Simulation summary

The recoil ejection of Si(NH2) from the surface of Si(100)-(2×1), with one NH2 and one H on each dimer, and every NH2 on the same side of the row (kick along the outward normal to the group Si(NH2) as a whole, which has 3 Si-Si bonds to the surface and whose Si lies 2.25 Å below the highest atom, 1.18 nm² cell at 0 K, one trajectory after a recoil of 8.5 eV) was studied in r²SCAN molecular dynamics, where its kinetic energy of the Si(NH2) along the normal (at 8.71 fs) equals 7.51 eV, its kinetic energy of the Si(NH2) along the normal (at 17.71 fs) equals 5.50 eV, its kinetic energy of the Si(NH2) along the normal (at 29.71 fs) equals 3.27 eV, its kinetic energy of the Si(NH2) along the normal (at 44.71 fs) equals 2.17 eV, its kinetic energy of the Si(NH2) along the normal (at 62.31 fs) equals 1.67 eV and its kinetic energy of the Si(NH2) along the normal (at 82.21 fs) equals 1.14 eV.